Calculations on vanadium (V, which isn't a vacancy) on Si's site in diamond cubic Si (Fd-3m) (charge -1, spin 1, about Td symmetry, nucleus: V with 4 Si at 2.44 to 2.45 Å, part of the defect and with the most spin) with hybrid DFT (HSE06) (remark: transition-metal guests' couplings missed their lab check; the orbital term is left out, and may be large) yield an A(⁵¹V) principal value (smallest in magnitude) of -29.7 MHz, an intermediate-magnitude principal value of the ⁵¹V hyperfine tensor of -29.7 MHz, a principal ⁵¹V hyperfine coupling constant of largest magnitude of -29.7 MHz and a core part of the ⁵¹V Fermi-contact hyperfine constant A$_{FC}$ of -270 MHz.